Simulation summary

a mean-field microkinetic model on r2SCAN+rVV10//rev-vdW-DF2 (worse than guessing on published processes) gives Ru thermal ALD on Ru(0001) with Ru(cymene)(chd) as precursor and N2O as co-reactant (doses: 10 Pa for 2 s then 100 Pa for 10 s, with 5 s purges, chd: 1,3-cyclohexadiene, cymene: p-cymene) (remark: this model missed its lab check; the model has no sink for the precursor's carbon, so any that stays limits growth; self-limited growth) a net Ru deposition per ALD cycle at 400 °C of 1.9 atoms/nm².